Computed values

HSE06-D3//r2SCAN+rVV10 predicts that an atomic Cl adsorbate on Si(110) capped with one H per top Si atom (surface coverage 0.80 /nm²) (remark: not checked against measurements; a bond of the surface opens) has an energy of adsorption, negative when adsorption is favorable of -1.72 eV and an energy of adsorption from half an isolated Cl2 molecule of -0.40 eV. RPA+rSE@PBEsol//r2SCAN+rVV10 gives InMe3 adsorbed on bare α-Al2O3(0001) (molecular adsorption, coverage 0.73 nm⁻²) (remark: not checked against measurements; at best metastable, as a reacted form is lower in r2SCAN+rVV10) an energy of adsorption, negative when adsorption is favorable of -0.98 eV. ωB97M-V//r2SCAN+rVV10 gives AsH3 on low-cristobalite SiO2(101) with OSiMe3 and OH densities of 2.4 and 2.4 per nm², respectively (molecular adsorption, coverage 0.61 nm⁻²) (remark: not checked against measurements; one of several forms of this termination) an energy of adsorption, negative when adsorption is favorable of -0.38 eV. RPBE//rev-vdW-DF2 gives CH3OH_ads on ruthenium (10-11) (remark: the same calculation in rev-vdW-DF2 missed its lab check) an Ead (negative = bound) of -0.23 eV and a formation energy relative to CH4(g), H2O(g) and H2(g) of 1.06 eV. r2SCAN+rVV10 gives W(CO)6 on chlorinated m-HfO2(-111) with 2.3 on-top and 6.9 bridge-bonded Cl per nm² (molecular adsorption, coverage 0.76 nm⁻²) (remark: not checked against measurements) an energy of adsorption, negative when adsorption is favorable of -0.49 eV. rev-vdW-DF2//r2SCAN+rVV10 predicts that adsorbed WF6 on a bare β-Ga2O3 (010) surface (molecular adsorption, coverage 0.73 nm⁻²) (remark: not checked against measurements; the surface is metastable, as it has a lower form; at best metastable, as a reacted form is lower in r2SCAN+rVV10; a bond of the surface opens) has an energy of adsorption, negative when adsorption is favorable of -1.97 eV. r2SCAN+rVV10 gives EtCOOH adsorbed on Mo(110), with half a layer of O in threefold hollows (2×1) (molecular adsorption, coverage 0.89 nm⁻²) (remark: not checked against measurements) an energy of adsorption, negative when adsorption is favorable of -1.54 eV. vdW-DF2 predicts that the silylating agent trimethylchlorosilane adsorbed on unpassivated iridium (111) (molecular adsorption, coverage 0.98 nm⁻²) (remark: the same calculation in r2SCAN+rVV10 missed its lab check; at best metastable, as a reacted form is lower in r2SCAN+rVV10) has an energy of adsorption, negative when adsorption is favorable of -0.46 eV. rev-vdW-DF2//r2SCAN+rVV10 predicts that Pt(MeCp)Me3 adsorbed on Si0.5Ge0.5(100)-(2×1), with one Cl on each dimer atom (molecular adsorption, coverage 0.82 nm⁻²) (remark: not checked against measurements; one random arrangement of the alloy) has an energy of adsorption, negative when adsorption is favorable of -0.46 eV.